First-principles data

Calculations on the (100) surface of Rb2VCl3F (Immm) (6.3 Å film) with HISS (remark: not the ground state) yield a magnetization M of 0.43 μ_B/atom.

With HISS, we obtain for the CuO₂Br(112̄0) surface (R3̄m, No. 166) (d_slab = 7.9 Å) a magnetization M of 0.30 μ_B/atom.

With GGA-PBEsol, we obtain for the Ti₄MnCo₅(110) surface (P4/mmm, No. 123) (d_slab = 4.2 Å) a magnetization M of 0.45 μ_B/atom.

Calculations on CsRb₂Cr₃Se₆ (Cm, No. 8) with PBEsol+U+SOC yield a magnetization M of 0.75 μ_B/atom.